Compound, Space group, Case, Functional, Remark, Result
"Mg-substituted ZnS in the layered hexagonal phase, kept flat, with Mg at 33.3% cation-site occupancy", -, "0 GPa, Zn32Mg16S48 quasirandom supercell, single configuration", r2SCAN, not checked against measurements, "energy difference from the wurtzite phase, E − E_wurtzite 259.8 meV per formula unit"
c-Si, -, "complex of an Au substitutional and an In substitutional, charge -1, spin 1/2, about Cs symmetry, nucleus: Au with 3 Si at 2.35 to 2.39 Å and 1 In at 2.74 Å, part of the defect, 2.38 Å from the atom with the most spin", HSE06, "transition-metal guests' couplings missed their lab check; the orbital term is left out, and may be large", isotropic hyperfine parameter a for ¹⁹⁷Au -37.3 MHz; axial hyperfine constant b of the ¹⁹⁷Au nucleus (where A∥ = a + 2b) 19.2 MHz
periodic bulk crystal of NiF2, P42/mnm, etch reaction NiF2(s) + 2 HNMe2(g) → Ni(NMe2)2(g) + 2 HF(g), r²SCAN+rVV10, its electronic state is in doubt, overall reaction energy per atom removed 4.10 eV
the aqueous equilibrium [Bi(H3SiO4)(H2O)7]²⁺ ⇌ [Bi(H3SiO4)(OH)(H2O)5]⁺ + H2O + H⁺, -, "ligand, in any protonation state: silicate", ωB97M-V/C-PCM//B3LYP-D4 with no outer waters and a literature proton hydration energy, the same calculation in ωB97M-V/SMD missed its lab check, ionisation constant pKa at 25 °C -3.1
gas-phase reaction CrCp2 + HF → CrCpF + CpH, -, -, ωB97M-V//PBE0-D3(BJ), "not checked against measurements; unsure, as CCSD(T) disagrees; a ground state's spin is unsure", ΔG_r at 700 K and 1 bar 2 kJ mol⁻¹
bare W(110), -, "C atom (bonded to H, 2 C and Ru; one of 4 alike) of intact adsorbed RuCp2, coverage 0.88 per nm²", r²SCAN ΔSCF on r²SCAN+rVV10 geometries, "not checked against measurements; partly dissociated, with a bond stretched by over 18%", "C 1s CLS (reference: C bonded to H, 2 C and Ru in RuCp2 gas, adsorbate-free surface WF added) -0.68 eV; initial-state part of the C 1s shift (relative to C bonded to H, 2 C and Ru in gaseous RuCp2, after adding the adsorbate-free surface's work function) 1.57 eV; final-state (screening) part of the C 1s shift (relative to C bonded to H, 2 C and Ru in gaseous RuCp2, after adding the adsorbate-free surface's work function) -2.25 eV"
"ZnO(10-10)-supported Zn_4 (clean surface, wurtzite phase)", -, prior to any reaction with the substrate, r²SCAN+rVV10, this method missed its lab check; the flat form isn't level, energy of the non-flat (heaped or upright) geometry referenced to the flat-lying geometry -0.30 eV
"aqueous conversion of [Sb(C4H4O6)(OH)4]⁻ (octahedral, singlet, ligand bound by 1 alcohol O and 1 carboxyl O, protonated at alcohol O and carboxyl O) to [Sb(C4H3O6)(OH)3]⁻ (octahedral, singlet, ligand bound by 1 alcohol O and 2 carboxyl O, protonated at alcohol O)", -, "balanced by liquid water; ligand, in any protonation state: L-tartrate", ωB97M-V/SMD//B3LYP-D4 with no outer waters, not checked against measurements, ΔG° at 25 °C -2.4 kJ mol⁻¹
splitting of AlH(CH3)2* into AlH(CH3)* and CH3* on the aluminum-terminated (110) face of Al3Ta already carrying 8.6 adsorbed chlorine atoms per square nanometer, -, supercell area of 1.4 nm², r²SCAN+rVV10//rev-vdW-DF2, this method puts whole depositions too far uphill; the surface itself rearranges; the layer rearranges into a lower form than its reference; an adsorbed state may be short-lived; the layer has a lower arrangement that the search missed; may include a further rebuilding of the surface, reaction energy at infinite separation of the adsorbed species 0.64 eV
atomic Cl adsorbate on the Si termination of Mo3Si(110) after preadsorption of N(CH3)2 to a surface density of 3.7 per nm², -, supercell area of 1.35 nm², r²SCAN+rVV10//rev-vdW-DF2, "the same calculation in rev-vdW-DF2 missed its lab check on clean surfaces; the layer rearranges into a higher form than its reference, and a lower one may exist; the search may have missed a lower arrangement of the layer", ΔE_ads (negative for stable adsorption) -3.42 eV; weakening of adsorption relative to the clean surface (positive if weaker) -0.07 eV
unpassivated Au(111) surface, -, "reaction CoCp(CO)2 → Co(C5H5)(CO)* + CO* (dissociative adsorption), 1.16 nm² supercell", RPBE//r²SCAN+rVV10, r2SCAN+rVV10 missed its lab check on barriers, "activation barrier relative to the adsorbed state 0.75 eV; ΔE‡ measured from the infinitely separated reactants 1.58 eV; reverse activation energy 0.19 eV; overall reaction barrier, maximum energy rise from any state to a subsequent state 1.58 eV"
interstitially incorporated O close to where an amorphous HfO2 film meets a single layer of MoS2, -, "0.1 Å into the monolayer MoS2 from interface 2, bonded to 3 Hf at charge +2, bonded to 3 Hf at charge -2", HSE06+D3(BJ), one site in one model; a metastable level; includes a wider rearrangement of the stack; the defect moves or rebonds away from this site; this method missed its lab check, "vertical charge transition level (+1 → 0, at the charge-+1 geometry) above the valence band edge of monolayer MoS2 1.75 eV; Franck-Condon relaxation energy in charge state 0 after the vertical transition from +1 1.65 eV; ΔQ between the relaxed geometries of charge states +1 and 0 3.8 amu^½ Å"
reaction Pt(CH3)3(Cp)* → Pt(CH3)2(Cp)* + CH3* on Si-terminated PtSi(011) (axes b < a < c) precovered with 5.7 I per nm², -, supercell area of 1.58 nm², r²SCAN+rVV10//rev-vdW-DF2, the same calculation in rev-vdW-DF2 missed its lab check on clean surfaces' barriers; the surface itself rearranges; it binds differently on the clean surface, "transition-state energy relative to that on the clean surface, both referenced to the gas phase 1.30 eV"
short-circuited Pt(111)/Hf0.5Zr0.5O2(111)/Pt(111) capacitor with the film in the ferroelectric Pca2_1 phase, -, "6 cation planes thick, ordered alloy, fcc Pt strained to fit the film, abrupt single-domain model, polarization counted from cubic fluorite, with Nb in place of all the outermost cations and 1/2 O added for each outermost cation at its top interface", LDA on r²SCAN+rVV10 geometries, "not checked against measurements; an electrode reconstructed; rough, as the potential in the film isn't linear; such voltages were far off in lab checks, mostly with the wrong sign", "built-in potential V_bi (n-type Schottky barrier at the top electrode minus that at the bottom, at D = 0) -0.43 V"
Al(CH3)ClF* → Al(CH3)F* + Cl* on Al/Ru-terminated RuAl(110), -, -, rev-vdW-DF2, -, Al-Cl bond length in the transition state (breaking bond) 2.59 Å; modulus of the imaginary harmonic frequency of the transition structure on a rigid slab 91 cm-1; transition-state net Bader charge of the adsorbate -0.14 e; ZPVE correction to the forward barrier height -0.01 eV
InGaZnO4 in the amorphous phase, -, "Zn atom (with a share of the trapped electrons; neighbours O at 1.98 and 2.19 Å; H at 1.70 Å; nearest metal Ga at 2.51 Å; 1.42 Å from the defect) at an O vacancy with one H 2.1 Å away (charge -1; as H on metal; the missing O was bonded to 1 Ga and 2 Zn; the metals nearest to the vacant site are Zn at 1.4 Å, Ga at 1.6 Å, Zn at 2.8 Å, Zn at 3.4 Å and Zn at 3.6 Å)", HSE06 on r²SCAN geometries, "such values missed their lab check; a learned potential made the glass; metals trap two of the electrons, and in HSE06 such forms are almost never as stable as charge +1; the sign means little, as η is near 1", ⁶⁷Zn quadrupole coupling C_Q (eQV_zz/h) -22.5 MHz; EFG asymmetry parameter η 1